Calculated properties

DFT (r2SCAN) gives LaRh2Si2 in I4/mmm, No. 139 a vibrational Helmholtz free energy at 50 K of 39 meV per atom, a vibrational Helmholtz free energy at 100 K of 36 meV per atom, a vibrational Helmholtz free energy at 200 K of 21 meV per atom, a vibrational Helmholtz free energy at 298 K of -4 meV per atom, a vibrational Helmholtz free energy at 600 K of -122 meV per atom and a vibrational Helmholtz free energy at 1000 K of -338 meV per atom.
DFT (r2SCAN) predicts that Th2PON in P3m1 has a vibrational Helmholtz free energy at 50 K of 47 meV per atom, a vibrational Helmholtz free energy at 100 K of 44 meV per atom, a vibrational Helmholtz free energy at 200 K of 31 meV per atom, a vibrational Helmholtz free energy at 298 K of 8 meV per atom, a vibrational Helmholtz free energy at 600 K of -102 meV per atom and a vibrational Helmholtz free energy at 1000 K of -305 meV per atom.
DFT (r2SCAN) predicts that CuAu-ordered GaAs0.5P0.5 has a vibrational Helmholtz free energy at 50 K of 40 meV per atom, a vibrational Helmholtz free energy at 100 K of 37 meV per atom, a vibrational Helmholtz free energy at 200 K of 21 meV per atom, a vibrational Helmholtz free energy at 298 K of -4 meV per atom, a vibrational Helmholtz free energy at 600 K of -122 meV per atom and a vibrational Helmholtz free energy at 1000 K of -338 meV per atom.
DFT (r2SCAN) predicts that chalcopyrite BeSiP2 has a vibrational Helmholtz free energy at 50 K of 71 meV per atom, a vibrational Helmholtz free energy at 100 K of 70 meV per atom, a vibrational Helmholtz free energy at 200 K of 64 meV per atom, a vibrational Helmholtz free energy at 298 K of 51 meV per atom, a vibrational Helmholtz free energy at 600 K of -25 meV per atom and a vibrational Helmholtz free energy at 1000 K of -180 meV per atom.
DFT (r2SCAN) gives AgCu2RuF8 in P-1, No. 2 a vibrational Helmholtz free energy at 50 K of 45 meV per atom, a vibrational Helmholtz free energy at 100 K of 42 meV per atom, a vibrational Helmholtz free energy at 200 K of 26 meV per atom, a vibrational Helmholtz free energy at 298 K of 1 meV per atom, a vibrational Helmholtz free energy at 600 K of -115 meV per atom and a vibrational Helmholtz free energy at 1000 K of -327 meV per atom.
r²SCAN+rVV10 gives Sr3Y2UP6 in C2/m, No. 12 a vibrational Helmholtz free energy at 50 K of 34 meV per atom, a vibrational Helmholtz free energy at 100 K of 31 meV per atom, a vibrational Helmholtz free energy at 200 K of 14 meV per atom, a vibrational Helmholtz free energy at 298 K of -13 meV per atom, a vibrational Helmholtz free energy at 600 K of -139 meV per atom and a vibrational Helmholtz free energy at 1000 K of -366 meV per atom.
DFT (r2SCAN) gives Ba2MgC6O6N6 in R-3 a vibrational Helmholtz free energy at 50 K of 122 meV per atom, a vibrational Helmholtz free energy at 100 K of 121 meV per atom, a vibrational Helmholtz free energy at 200 K of 113 meV per atom, a vibrational Helmholtz free energy at 298 K of 101 meV per atom, a vibrational Helmholtz free energy at 600 K of 37 meV per atom and a vibrational Helmholtz free energy at 1000 K of -95 meV per atom.
DFT (r2SCAN) gives BiRhO3 in Pnma, No. 62 a vibrational Helmholtz free energy at 50 K of 56 meV per atom, a vibrational Helmholtz free energy at 100 K of 53 meV per atom, a vibrational Helmholtz free energy at 200 K of 41 meV per atom, a vibrational Helmholtz free energy at 298 K of 21 meV per atom, a vibrational Helmholtz free energy at 600 K of -80 meV per atom and a vibrational Helmholtz free energy at 1000 K of -270 meV per atom.
DFT (r2SCAN) gives CaC2O4 in Pmna, No. 53 a vibrational Helmholtz free energy at 50 K of 110 meV per atom, a vibrational Helmholtz free energy at 100 K of 109 meV per atom, a vibrational Helmholtz free energy at 200 K of 100 meV per atom, a vibrational Helmholtz free energy at 298 K of 85 meV per atom, a vibrational Helmholtz free energy at 600 K of 10 meV per atom and a vibrational Helmholtz free energy at 1000 K of -138 meV per atom.
DFT (r2SCAN) gives CaB2S4 in Pbcn a vibrational Helmholtz free energy at 50 K of 65 meV per atom, a vibrational Helmholtz free energy at 100 K of 62 meV per atom, a vibrational Helmholtz free energy at 200 K of 48 meV per atom, a vibrational Helmholtz free energy at 298 K of 27 meV per atom, a vibrational Helmholtz free energy at 600 K of -75 meV per atom and a vibrational Helmholtz free energy at 1000 K of -266 meV per atom.
r²SCAN+rVV10 predicts that Mn3PSe8 in R-3m, No. 166 has a vibrational Helmholtz free energy at 50 K of 32 meV per atom, a vibrational Helmholtz free energy at 100 K of 29 meV per atom, a vibrational Helmholtz free energy at 200 K of 11 meV per atom, a vibrational Helmholtz free energy at 298 K of -18 meV per atom, a vibrational Helmholtz free energy at 600 K of -148 meV per atom and a vibrational Helmholtz free energy at 1000 K of -380 meV per atom.
r²SCAN+U gives Ca3NiMnO6 in R-3c, No. 167 a vibrational Helmholtz free energy at 50 K of 62 meV per atom, a vibrational Helmholtz free energy at 100 K of 61 meV per atom, a vibrational Helmholtz free energy at 200 K of 53 meV per atom, a vibrational Helmholtz free energy at 298 K of 37 meV per atom, a vibrational Helmholtz free energy at 600 K of -48 meV per atom and a vibrational Helmholtz free energy at 1000 K of -217 meV per atom.
r²SCAN+U gives SrW2O6 in C2/m, No. 12 a vibrational Helmholtz free energy at 50 K of 66 meV per atom, a vibrational Helmholtz free energy at 100 K of 64 meV per atom, a vibrational Helmholtz free energy at 200 K of 52 meV per atom, a vibrational Helmholtz free energy at 298 K of 34 meV per atom, a vibrational Helmholtz free energy at 600 K of -60 meV per atom and a vibrational Helmholtz free energy at 1000 K of -238 meV per atom.
DFT (r2SCAN) gives Bi2TiO5 in Cmc21 a vibrational Helmholtz free energy at 50 K of 56 meV per atom, a vibrational Helmholtz free energy at 100 K of 53 meV per atom, a vibrational Helmholtz free energy at 200 K of 39 meV per atom, a vibrational Helmholtz free energy at 298 K of 16 meV per atom, a vibrational Helmholtz free energy at 600 K of -90 meV per atom and a vibrational Helmholtz free energy at 1000 K of -288 meV per atom.
r²SCAN+rVV10 predicts that antifluorite Na2Te has a vibrational Helmholtz free energy at 50 K of 22 meV per atom, a vibrational Helmholtz free energy at 100 K of 16 meV per atom, a vibrational Helmholtz free energy at 200 K of -9 meV per atom, a vibrational Helmholtz free energy at 298 K of -45 meV per atom, a vibrational Helmholtz free energy at 600 K of -202 meV per atom and a vibrational Helmholtz free energy at 1000 K of -469 meV per atom.
r²SCAN+rVV10 predicts that KPrSiS4 in P2_1, No. 4 has a vibrational Helmholtz free energy at 50 K of 41 meV per atom, a vibrational Helmholtz free energy at 100 K of 37 meV per atom, a vibrational Helmholtz free energy at 200 K of 20 meV per atom, a vibrational Helmholtz free energy at 298 K of -7 meV per atom, a vibrational Helmholtz free energy at 600 K of -131 meV per atom and a vibrational Helmholtz free energy at 1000 K of -354 meV per atom.
DFT (r2SCAN) predicts that LaRh3B2 in P6/mmm, No. 191 has a vibrational Helmholtz free energy at 50 K of 43 meV per atom, a vibrational Helmholtz free energy at 100 K of 40 meV per atom, a vibrational Helmholtz free energy at 200 K of 24 meV per atom, a vibrational Helmholtz free energy at 298 K of -2 meV per atom, a vibrational Helmholtz free energy at 600 K of -120 meV per atom and a vibrational Helmholtz free energy at 1000 K of -335 meV per atom.
r²SCAN+U predicts that rhombohedral perovskite LaCoO3 has a vibrational Helmholtz free energy at 50 K of 60 meV per atom, a vibrational Helmholtz free energy at 100 K of 59 meV per atom, a vibrational Helmholtz free energy at 200 K of 49 meV per atom, a vibrational Helmholtz free energy at 298 K of 32 meV per atom, a vibrational Helmholtz free energy at 600 K of -59 meV per atom and a vibrational Helmholtz free energy at 1000 K of -236 meV per atom.
DFT (r2SCAN) predicts that SrNb2O4 in Pbcm, No. 57 has a vibrational Helmholtz free energy at 50 K of 68 meV per atom, a vibrational Helmholtz free energy at 100 K of 67 meV per atom, a vibrational Helmholtz free energy at 200 K of 60 meV per atom, a vibrational Helmholtz free energy at 298 K of 45 meV per atom, a vibrational Helmholtz free energy at 600 K of -34 meV per atom and a vibrational Helmholtz free energy at 1000 K of -195 meV per atom.
DFT (r2SCAN) predicts that Ba2Cu(AsO4)2 in C2/m, No. 12 has a vibrational Helmholtz free energy at 50 K of 65 meV per atom, a vibrational Helmholtz free energy at 100 K of 62 meV per atom, a vibrational Helmholtz free energy at 200 K of 49 meV per atom, a vibrational Helmholtz free energy at 298 K of 28 meV per atom, a vibrational Helmholtz free energy at 600 K of -71 meV per atom and a vibrational Helmholtz free energy at 1000 K of -258 meV per atom.
DFT (r2SCAN) predicts that NaAg3O2 in Ibam has a vibrational Helmholtz free energy at 50 K of 40 meV per atom, a vibrational Helmholtz free energy at 100 K of 35 meV per atom, a vibrational Helmholtz free energy at 200 K of 15 meV per atom, a vibrational Helmholtz free energy at 298 K of -14 meV per atom, a vibrational Helmholtz free energy at 600 K of -145 meV per atom and a vibrational Helmholtz free energy at 1000 K of -377 meV per atom.
r²SCAN+rVV10 predicts that Na2MnGe2Se6 in I4/mcm, No. 140 has a vibrational Helmholtz free energy at 50 K of 26 meV per atom, a vibrational Helmholtz free energy at 100 K of 20 meV per atom, a vibrational Helmholtz free energy at 200 K of -5 meV per atom, a vibrational Helmholtz free energy at 298 K of -40 meV per atom, a vibrational Helmholtz free energy at 600 K of -193 meV per atom and a vibrational Helmholtz free energy at 1000 K of -454 meV per atom.
r²SCAN+rVV10 gives Sn(NH2)2F2 in C2/m a vibrational Helmholtz free energy at 50 K of 181 meV per atom, a vibrational Helmholtz free energy at 100 K of 180 meV per atom, a vibrational Helmholtz free energy at 200 K of 173 meV per atom, a vibrational Helmholtz free energy at 298 K of 161 meV per atom, a vibrational Helmholtz free energy at 600 K of 100 meV per atom and a vibrational Helmholtz free energy at 1000 K of -24 meV per atom.
r²SCAN+rVV10 predicts that Cs5Nb2S4Cl9 in Immm, No. 71 has a vibrational Helmholtz free energy at 50 K of 29 meV per atom, a vibrational Helmholtz free energy at 100 K of 23 meV per atom, a vibrational Helmholtz free energy at 200 K of 0.0 meV per atom, a vibrational Helmholtz free energy at 298 K of -35 meV per atom, a vibrational Helmholtz free energy at 600 K of -183 meV per atom and a vibrational Helmholtz free energy at 1000 K of -440 meV per atom.